Sr3Al3NbSi2O14 (P321)
functional: r²SCAN0
formation energy: -3.3 eV atom⁻¹

Cu<sub>2</sub>CdGeTe<sub>3</sub>Se (Cm)
functional: HSE06
formation energy: -0.3 eV atom⁻¹

aluminum telluride (Cc)
functional: r²SCAN+rVV10
formation energy: -0.5 eV atom⁻¹
observed: Al2Te3 (phase not stated): formation enthalpy = -78 kcal/mol, or -0.676 eV/atom (298 K, combustion microbomb calorimetry)

MgTiFeRu<sub>2</sub>Rh<sub>3</sub>B<sub>2</sub> (P2/m)
functional: r2SCAN
formation energy: -0.5 eV atom⁻¹

La3Pd4 (R-3)
functional: r2SCAN
formation energy: -0.9 eV atom⁻¹

Ca<sub>2</sub>W<sub>3</sub>O<sub>8</sub> (Cm)
functional: r²SCAN+U
formation energy: -2.4 eV atom⁻¹

ThCu3 (Cmcm)
functional: r2SCAN
formation energy: -0.2 eV atom⁻¹

ScHf2Sb (P42/mmc)
functional: r2SCAN
formation energy: -0.3 eV atom⁻¹

ordered Sr<sub>0.5</sub>Ca<sub>0.5</sub>O<sub>2</sub> (C2)
functional: r2SCAN
formation energy: -2.1 eV atom⁻¹

Y<sub>2</sub>ZrN<sub>3</sub> (Immm)
functional: r2SCAN
formation energy: -2.0 eV atom⁻¹

Sc<sub>3</sub>Mg<sub>13</sub> (Amm2)
functional: r2SCAN
formation energy: 0.0 eV atom⁻¹

YSCl (Pmmn)
functional: r²SCAN+rVV10
formation energy: -2.5 eV atom⁻¹

SrV4O9 (P4/n)
functional: r²SCAN+U
formation energy: -2.7 eV atom⁻¹

Ti<sub>2</sub>GeO<sub>6</sub> (Ibam)
functional: r2SCAN
formation energy: -2.7 eV atom⁻¹

Ta<sub>2</sub>V<sub>3</sub>Si (P6<sub>3</sub>/mmc)
functional: r2SCAN
formation energy: -0.4 eV atom⁻¹

Sc2SnTe (Cmcm)
functional: r2SCAN
formation energy: -1.0 eV atom⁻¹